Simulation summary

r2SCAN+rVV10 predicts that AlBN2 (Pm) (+1.2% isotropic strain within the (100) plane) has a first-shell B bond distance (max.) of 1.368 Å and a strain perpendicular to the (100) plane of -0.546 %. DFT-PBEsol predicts that B3P2Sb (Imm2) (uniaxially strained by +3.6% along [100]) has a first-shell B bond distance (max.) of 2.218 Å and a mean ε_trans of -0.475 %.